DFT results

When a neutral B atom interacting with a neutral F atom in vacuum (lowest-energy state found, classical scattering from the repulsive branch, F incident on B at rest, as a function of laboratory energy) is calculated with scalar-relativistic r2SCAN (remark: not checked against measurements), the S<sub>n</sub> at 276 eV is 146 eV Å², the S<sub>n</sub> at 827 eV is 236 eV Å², the S<sub>n</sub> at 2757 eV is 278 eV Å² and the S<sub>n</sub> at 8272 eV is 271 eV Å².